Simulation summary

Within DD-RSH-CAM, a substitutional Zn impurity at the B site in LiBaBO₃ [P2₁/c] (doped with 25% zinc) is found to have a calculated gap between filled and empty levels of 4.212 eV, a net spin moment of the cell of 1 μB and a largest spin moment on one atom of 0.668 μB.
Al_B (site 2 of 2) in β-mercury tetraborate (on 1 of 16 sublattice sites) was studied in HSE12s, where its calculated gap between filled and empty levels equals 3.781 eV.